Simulation summary

amorphous indium gallium zinc oxide with an atomic ratio of In:Ga:Zn = 2:2:1, O atom (bonded to 3 In and 1 Zn; 2.90 Å from the defect) at interstitial H (charge +1; as a hydroxyl; nearest metals Zn at 2.4 Å, In at 2.4 Å, Zn at 2.6 Å, Ga at 2.7 Å and Zn at 2.9 Å) / HSE06 on r²SCAN geometries (remark: such values missed their lab check; a learned potential made the glass) / oxygen-17 quadrupolar coupling C_Q -3.10 MHz
low-density amorphous InGaZnO₄ (5.53 g/cm³), O atom (bonded to 1 In, 1 Ga and 1 Zn; 3.00 Å from the defect) at interstitial H (charge +1; as a hydroxyl; nearest metals Zn at 2.6 Å, In at 2.7 Å, In at 2.8 Å, Ga at 3.2 Å and Ga at 3.2 Å) / HSE06 on r²SCAN geometries (remark: such values missed their lab check; a learned potential made the glass; includes a lasting rearrangement of the glass) / oxygen-17 quadrupolar coupling C_Q 5.49 MHz
amorphous Ga-Zn mixed oxide with a molar Ga-to-Zn ratio of 1:1, O atom (bonded to 2 Ga and 1 Zn; 3.51 Å from the defect) at interstitial H (charge -1; as H on metal; nearest metals Ga at 1.6 Å, Ga at 2.2 Å, Ga at 3.0 Å, Zn at 3.1 Å and Zn at 3.3 Å) / LAK on r²SCAN geometries (remark: such values missed their lab check; a learned potential made the glass; usually not the lowest form at this charge) / oxygen-17 quadrupolar coupling C_Q 4.71 MHz
amorphous In-Zn mixed oxide with a molar In-to-Zn ratio of 1:2, O atom (bonded to 3 Zn; 3.33 Å from the defect) at an O vacancy holding one H (charge +1; as H on metal; the missing O was bonded to 3 In and 1 Zn; nearest metals Zn at 2.1 Å, In at 2.1 Å, In at 2.6 Å, In at 3.1 Å and In at 3.2 Å) / LAK on r²SCAN geometries (remark: such values missed their lab check; a learned potential made the glass) / oxygen-17 quadrupolar coupling C_Q 4.71 MHz
amorphous In-Ga mixed oxide with a molar In-to-Ga ratio of 1:1, O atom (bonded to 1 In and 2 Ga; to 2 In and 2 Ga without the defect; 3.95 Å from the defect) at interstitial H (charge +1; as a hydroxyl; nearest metals Ga at 2.3 Å, Ga at 2.3 Å, Ga at 2.5 Å, Ga at 2.9 Å and In at 3.2 Å) / HSE06 on r²SCAN geometries (remark: such values missed their lab check; a learned potential made the glass) / oxygen-17 quadrupolar coupling C_Q -3.73 MHz
amorphous In-Ga-Zn oxide (In:Ga:Zn = 2:1:3), O atom (bonded to 1 In, 1 Ga and 2 Zn; 3.14 Å from the defect) at interstitial H (charge -1; as H on metal; nearest metals Ga at 1.6 Å, Ga at 2.0 Å, Zn at 2.6 Å, Zn at 3.1 Å and In at 3.3 Å) / DFT-r2SCAN (remark: such values missed their lab check; a learned potential made the glass; usually not the lowest form at this charge; the sign means little, as η is near 1) / oxygen-17 quadrupolar coupling C_Q 4.25 MHz / EFG tensor asymmetry 0.93
amorphous indium gallium zinc oxide with an atomic ratio of In:Ga:Zn = 5:1:6, O atom (bonded to 1 Ga and 3 Zn at 1.82 to 2.10 Å), defect-free, quenched sample 4 / DFT-r2SCAN (remark: such values missed their lab check; a learned potential made the glass) / oxygen-17 quadrupolar coupling C_Q 4.07 MHz / EFG tensor asymmetry 0.59
amorphous indium gallium zinc oxide with an atomic ratio of In:Ga:Zn = 1:1:4, O atom (bonded to 2 In and 1 Zn; 2.78 Å from the defect) at an O vacancy holding one H (charge +1; as H on metal; the missing O was bonded to 1 In, 1 Ga and 2 Zn; nearest metals Ga at 1.9 Å, Zn at 2.0 Å, In at 2.5 Å, Zn at 2.6 Å and Zn at 3.3 Å) / HSE06 on r²SCAN geometries (remark: such values missed their lab check; a learned potential made the glass) / oxygen-17 quadrupolar coupling C_Q 5.48 MHz
amorphous In-Ga-Zn oxide (In:Ga:Zn = 1:3:2), O atom (bonded to 1 In and 2 Ga; 3.21 Å from the defect) at interstitial H (charge -1; as a hydroxyl; nearest metals Zn at 2.4 Å, Zn at 2.5 Å, Ga at 2.5 Å, Zn at 2.8 Å and In at 3.1 Å) / DFT-r2SCAN (remark: such values missed their lab check; a learned potential made the glass; metals trap two of the electrons, and in HSE06 such forms are almost never as stable as charge +1; includes a lasting rearrangement of the glass) / oxygen-17 quadrupolar coupling C_Q 3.42 MHz / EFG tensor asymmetry 0.39
amorphous indium gallium zinc oxide with an atomic ratio of In:Ga:Zn = 3:1:2, O atom (bonded to 3 In and 1 Zn at 1.92 to 2.28 Å), defect-free, quenched sample 1 / HSE06 on r²SCAN geometries (remark: such values missed their lab check; a learned potential made the glass) / oxygen-17 quadrupolar coupling C_Q -1.74 MHz
amorphous Ga-Zn mixed oxide with a molar Ga-to-Zn ratio of 5:1, O atom (bonded to 3 Ga at 1.85 to 1.88 Å), defect-free, quenched sample 2 / DFT-r2SCAN (remark: such values missed their lab check; a learned potential made the glass) / oxygen-17 quadrupolar coupling C_Q 5.94 MHz / EFG tensor asymmetry 0.50
amorphous indium gallium zinc oxide with an atomic ratio of In:Ga:Zn = 2:1:1, O atom (bonded to 2 In and 1 Ga; 2.68 Å from the defect) at interstitial H (charge -1; as a hydroxyl; nearest metals Ga at 2.5 Å, Ga at 2.6 Å, In at 2.8 Å, Ga at 3.1 Å and Ga at 3.1 Å) / DFT-r2SCAN (remark: such values missed their lab check; a learned potential made the glass; it may ionize in a larger cell; metals trap two of the electrons, and in HSE06 such forms are almost never as stable as charge +1; includes a lasting rearrangement of the glass) / oxygen-17 quadrupolar coupling C_Q 5.08 MHz / EFG tensor asymmetry 0.56